First-principles data

Q: What does rev-vdW-DF2 give for Al(N(CH3)2)F2 adsorbed on Al-terminated Ni2Al3(10-11) (remark: this method missed its lab check on binding energies)?
A: The harmonic free energy of adsorption at 10 Pa (200 °C) is -1.47 eV, the harmonic free energy of adsorption at 10 Pa (300 °C) is -1.18 eV and the harmonic free energy of adsorption at 10 Pa (400 °C) is -0.90 eV.

Task: estimate the RPBE//rev-vdW-DF2 result for Al(N(CH3)2)I2 adsorbed on Al/Cu-terminated η2-CuAl(001) (axes b < c < a) (remark: the same calculation in rev-vdW-DF2 missed its lab check on binding energies).
Answer: harmonic free energy of adsorption at 10 Pa (200 °C) 0.02 eV, harmonic free energy of adsorption at 10 Pa (300 °C) 0.32 eV and harmonic free energy of adsorption at 10 Pa (400 °C) 0.62 eV

Q: What does optB88-vdW//rev-vdW-DF2 give for Al(N(CH3)2)2(CH3) adsorbed on Al-terminated Al3Ti(110) (remark: the same calculation in rev-vdW-DF2 missed its lab check on binding energies)?
A: The harmonic free energy of adsorption at 10 Pa (400 °C) is -0.37 eV.

Task: estimate the RPBE//rev-vdW-DF2 result for CHD* on Ir(100) (chd: 1,3-cyclohexadiene) (remark: the same calculation in rev-vdW-DF2 missed its lab check on binding energies).
Answer: harmonic free energy of adsorption at 10 Pa (200 °C) 0.03 eV, harmonic free energy of adsorption at 10 Pa (300 °C) 0.32 eV and harmonic free energy of adsorption at 10 Pa (400 °C) 0.60 eV

Task: estimate the rev-vdW-DF2 result for CH3I on (010)-oriented ScSi with a mixed Sc/Si terminating layer (crystal axes chosen so that c < a < b) (remark: this method missed its lab check on binding energies).
Answer: harmonic free energy of adsorption at 10 Pa (200 °C) 0.17 eV, harmonic free energy of adsorption at 10 Pa (300 °C) 0.38 eV and harmonic free energy of adsorption at 10 Pa (400 °C) 0.60 eV

Task: estimate the optB88-vdW//rev-vdW-DF2 result for SiF3CH3* on NiSi(010) (Ni/Si termination, cell with b < a < c) (remark: the same calculation in rev-vdW-DF2 missed its lab check on binding energies).
Answer: harmonic free energy of adsorption at 10 Pa (200 °C) 0.77 eV, harmonic free energy of adsorption at 10 Pa (300 °C) 0.99 eV and harmonic free energy of adsorption at 10 Pa (400 °C) 1.21 eV

Q: What does rev-vdW-DF2 give for Al(Me-amd)I2 adsorbed on Al/Sc-terminated Al3Sc(111) (Me-amd: N,N'-dimethylacetamidinate) (remark: this method missed its lab check on binding energies; an adsorbate has partly split; some starts fell apart, so it may be short-lived)?
A: The harmonic free energy of adsorption at 10 Pa (300 °C) is -0.24 eV and the harmonic free energy of adsorption at 10 Pa (400 °C) is 0.07 eV.

Task: estimate the rev-vdW-DF2 result for Al(Me-amd)Cl2 on the Al-terminated NiAl(100) surface (Me-amd: N,N'-dimethylacetamidinate) (remark: this method missed its lab check on binding energies).
Answer: harmonic free energy of adsorption at 10 Pa (200 °C) -1.79 eV, harmonic free energy of adsorption at 10 Pa (300 °C) -1.43 eV and harmonic free energy of adsorption at 10 Pa (400 °C) -1.07 eV